- SnPt2SSe5 [P3m1], neutral selenium-on-platinum antisite defect (next to 6 Se), 36-atom cell, from the pure elements: rev-vdW-DF2 (remark: doubtful: it includes the strain energy of another functional's geometry) defect formation energy 1.43 eV
- HfCo2Ga [P63/mmc], neutral native gallium interstitial, 32-atom cell, from the pure elements: BEEF-vdW (remark: doubtful: it includes the strain energy of another functional's geometry) defect formation energy 0.07 eV
- Mg2InAl3O8 [C2/m], neutral oxygen monovacancy (next to 1 Al), 28-atom cell, from the pure elements: AM05 (remark: doubtful: it includes the strain energy of another functional's geometry) defect formation energy 4.96 eV
- Cd2Hg2Se3Te [P1], neutral Se vacancy (site 3 of 3), 32-atom cell, from the pure elements: PET-OMat-S+D3(BJ) (machine-learned potential) defect formation energy 1.31 eV
- HfZr2Ti3N6 [P2/m], neutral titanium monovacancy (site 2 of 2), 24-atom cell, from the pure elements: HSE06 hybrid DFT (remark: doubtful: it includes the strain energy of another functional's geometry) defect formation energy 2.02 eV
- In7GaAs7Sb [Cm], neutral In-on-As antisite (site 5 of 5), 32-atom cell, from the pure elements: SevenNet-l3i5 (machine-learned potential) defect formation energy 1.44 eV
- Ga9NAs8 [P31m], neutral H interstitial, 36-atom cell, from the pure elements: r2SCAN meta-GGA defect formation energy 0.53 eV
- GaAl3As4 [R3m], neutral aluminum monovacancy (site 3 of 6), 48-atom cell, from the pure elements: MACE-MPA-0 (machine-learned potential) defect formation energy 3.62 eV
- AlB2-type uranium diboride, neutral oxygen interstitial, 36-atom cell, U-rich: MACE-MPA-0 (machine-learned potential) (remark: doubtful) defect formation energy -0.40 eV
- Ti2TaGe2 [P4/mbm], neutral Ta vacancy, 30-atom cell, from the pure elements: GGA-PBEsol defect formation energy 2.95 eV
- CsSc3Cu2Te6 [C2/m], neutral scandium monovacancy (6-fold site), 36-atom cell, from the pure elements: HSE06 hybrid DFT (remark: doubtful: it includes the strain energy of another functional's geometry) defect formation energy 5.87 eV
- TaNbW2S8 [P-6m2], neutral tungsten monovacancy, 48-atom cell, from the pure elements: optB88-vdW (remark: doubtful: it includes the strain energy of another functional's geometry) defect formation energy 5.81 eV
- Ba2PbB6O12 [R-3], neutral lead-on-barium antisite defect, 42-atom cell, from the pure elements: HSE06 hybrid DFT defect formation energy 4.79 eV
- L12 ScAl3 [Pm-3m], neutral Al vacancy, 32-atom cell, Sc-rich: GGA-PBEsol defect formation energy 0.97 eV
- Li2RhGa [F-43m], neutral Rh vacancy, 32-atom cell, from the pure elements: rSCAN (remark: doubtful: it includes the strain energy of another functional's geometry) defect formation energy 1.29 eV
- Zn4SeTe3 [Pmm2], neutral tellurium monovacancy (site 2 of 2), 32-atom cell, from the pure elements: r2SCAN+D3(BJ)+SOC (remark: doubtful: it includes the strain energy of another functional's geometry) defect formation energy 3.56 eV
- ScTe3, neutral Sc vacancy in a sheet, 32-atom cell, Sc-rich: HSE06 hybrid DFT (remark: doubtful: it includes the strain energy of another functional's geometry) defect formation energy 5.08 eV
- Ge3Si7C2 [P3m1], neutral silicon monovacancy (site 7 of 7), 48-atom cell, from the pure elements: GGA-PBEsol defect formation energy 3.15 eV
- NbPtCu4 [F-43m], neutral platinum monovacancy, 24-atom cell, from the pure elements: GGA-PBEsol defect formation energy 3.63 eV
- Y4GeBi2Te [P2/m], neutral Bi vacancy (site 1 of 2), 32-atom cell, from the pure elements: DFT-LDA (remark: doubtful: it includes the strain energy of another functional's geometry) defect formation energy 3.27 eV
- LaMn2BSi2 [P4/mmm], neutral Si-on-B antisite, 24-atom cell, from the pure elements: r2SCAN+rVV10 (remark: doubtful) defect formation energy 1.38 eV
- Sc6ZrS8 [Fm-3m], neutral nitrogen interstitial, 30-atom cell, from the pure elements: HSE06 hybrid DFT (remark: doubtful: it includes the strain energy of another functional's geometry) defect formation energy 1.43 eV
- Sr2Pt3AgSn4 [P-4m2], neutral silver-on-platinum antisite defect (4-fold site), 30-atom cell, from the pure elements: HSE06 hybrid DFT (remark: doubtful: it includes the strain energy of another functional's geometry) defect formation energy 1.01 eV
- HfZrSe2Te2 [P-3m1], neutral tellurium-on-selenium antisite defect (next to 3 Hf), 48-atom cell, from the pure elements: r2SCAN+D3(BJ) defect formation energy 0.86 eV
- Y8P3S4 [C2/m], neutral sulfur monovacancy (site 3 of 3), 30-atom cell, from the pure elements: r2SCAN meta-GGA defect formation energy 5.03 eV
- In4Al4P3As5 [Cm], neutral phosphorus-on-arsenic antisite defect (site 2 of 5), 32-atom cell, from the pure elements: r2SCAN meta-GGA defect formation energy -0.08 eV
- TaW2MoS8 [Cm], neutral molybdenum-on-tungsten antisite defect (site 2 of 2), 24-atom cell, from the pure elements: MACE-MPA-0 (machine-learned potential) (remark: doubtful: it includes the strain energy of another functional's geometry) defect formation energy -0.17 eV
- Zr5CSb3 [P63/mcm], neutral oxygen interstitial, 36-atom cell, from the pure elements: DFT-LDA (remark: doubtful: it includes the strain energy of another functional's geometry) defect formation energy -3.05 eV
- InGa6As3Sb4 [Imm2], neutral gallium monovacancy (site 4 of 6), 28-atom cell, from the pure elements: r2SCAN meta-GGA defect formation energy 3.50 eV
- La2MnRh4Ge3 [P-4m2], neutral rhodium monovacancy (site 3 of 3), 30-atom cell, from the pure elements: HSE06 hybrid DFT (remark: not the ground state; doubtful: it includes the strain energy of another functional's geometry) defect formation energy 1.70 eV
- Nb8Ge [Fmmm], neutral niobium monovacancy (next to 2 Ge and 12 Nb), 36-atom cell, Ge-rich: HSE06 hybrid DFT (remark: doubtful: it includes the strain energy of another functional's geometry) defect formation energy 2.26 eV
- Ca2SnBi4 [I4/mmm], neutral calcium monovacancy, 28-atom cell, from the pure elements: PET-OMat-S (machine-learned potential) defect formation energy 1.98 eV